Compound  Space group  Case  Theory  Remark  Result  expt.
ScCu₂O₄  I4₁/a  -  PBEsol+DMFT  -  largest screened d-shell local moment in the paramagnetic phase 0.331 μ_B; highest instantaneous on-site magnetic moment of the d electrons 0.861 μ_B  -
(001)-oriented SrAgBi surface  Pnma  12.7 Å film  PBEsol  -  surface formation energy 0.79 J/m2  -
BaPdNiZn  R3m  (11-20) surface, 6.5 Å film  PBEsol  -  work function φ 3.28 eV  -
Ti₅N  C2/c  -  HSE12  -  calculated Eg 0.00 eV  -
Nb₃Te  Pm3̄n  Se_Te, 25% Se  r2SCAN  -  DOS within ~0.4 eV of EF 0.523 states/eV per atom  -
Sn4Ge3  P1  neutral Li interstitial, 28-atom cell  LDA  -  DOS within ~0.4 eV of EF 0.160 states/eV per atom  -
tantalum diarsenide (TaAs₂)  C2/m  neutral V_As (6-fold site), 36-atom cell, Ta-rich  PET-OMat-S+D3(BJ) (machine-learned potential)  -  formation energy E_f 2.01 eV  -
ZrInTe  P4/nmm  P_Te, 1 in 8  HSEsol  -  DOS within ~0.4 eV of EF 0.378 states/eV per atom  -
HgP₂  Pna2₁  -  SevenNet-l3i5 (machine-learned potential)  -  Hill shear modulus 15.40 GPa; E_Hill 42.50 GPa; Poisson's ratio from the Hill-averaged bulk and shear moduli 0.380; polycrystalline longitudinal elastic wave velocity vl 3.627 km s⁻¹; transverse elastic wave velocity in the polycrystal 1.595 km s⁻¹; elastic-constant Debye temperature TD 185.8 K  -
(112̄0)-oriented BaRuPtO₆ surface  P312  10.5 Å film  r2SCAN  -  net magnetic moment μ 0.11 μB per atom  -
Co3Si  I4/mcm  -  r2SCAN  -  DOS within ~0.4 eV of EF 0.974 states/eV per atom; spin polarization around the Fermi energy -64.83 %; maximum spin magnetic moment on a single atom 1.318 μ_B  -
Co8Al  I4/mmm  (100) surface, 11.1 Å film  PBEsol  -  surface formation energy 3.02 J/m2  -
SrB₂S₄  P2/m  O_S (site 2 of 2), 1 in 16  SevenNet-0+D3(BJ) (machine-learned potential)  -  ΔE_sub -2.36 eV  -
LaYAlGa  I4̄m2  -  HSE06  -  calculated Eg 0.00 eV  -
RbCdCrCl₆  P312  Ti_Cr, 1 in 6  HSE06  -  calculated largest Eg near the Fermi energy 2.595 eV; calculated energy of the lowest unoccupied state relative to the highest occupied state 2.595 eV; total magnetization of the cell 16 μ_B; maximum spin magnetic moment on a single atom 2.888 μ_B  -
Mo5B2P  Fmmm  Ga substituting for B, 1 in 8  r2SCAN  -  cell length a 8.585 Å; b lattice parameter 8.510 Å; lattice constant c 11.10 Å; average distance from the impurity site to its closest neighbour 2.219 Å; change in average atomic volume 2.494 %  -
YPdTl  P31m  Au_Tl, 1 in 9  HSE06  -  DOS within ~0.4 eV of EF 0.511 states/eV per atom  -
lithium bismuthate (LiBiO₃)  R3c  W_Bi, 1 in 8  r2SCAN  -  calculated largest Eg near the Fermi energy 1.149 eV; calculated energy of the lowest unoccupied state relative to the highest occupied state 0.000 eV  undoped LiBiO3 (Pccn): band gap = 1.63 eV
(110)-oriented Ti₄VPd₃ surface  P4/mmm  10.2 Å film  r2SCAN  doubtful  work function φ 4.00 eV  -
In₂TeS  R3m  ultrathin sheet, 3 layers  rVV10  doubtful: the gap is so narrow that the bands may be crossed or inverted  calculated Eg 0.09 eV  -
chalcopyrite copper gallium selenide  -  Tl_Ga, 25% Tl  TASK  -  calculated largest Eg near the Fermi energy 0.322 eV; calculated energy of the lowest unoccupied state relative to the highest occupied state 0.322 eV  undoped CuGaSe2 (chalcopyrite, I-42d): band gap = 1.7 eV (298 K)
CaMgAl  P-62m  -  WC  doubtful  DOS within ~0.2 eV of EF 0.574 states/eV per atom  -
BaSrCa2Bi2S  Fmm2  -  HSE06  -  mass density 5.081 g cm⁻³; avg. NN distance rNN 3.009 Å; average distance between each Sr atom and its closest neighbour 2.989 Å; average distance between each Ba atom and its closest neighbour 3.193 Å  -
LaAuS2  Pmma  (001) surface, 5.8 Å film  HSE06  -  avg. NN distance rNN 2.510 Å; film thickness measured between the outermost atomic centers 3.656 Å; shortest interatomic distance 2.358 Å  -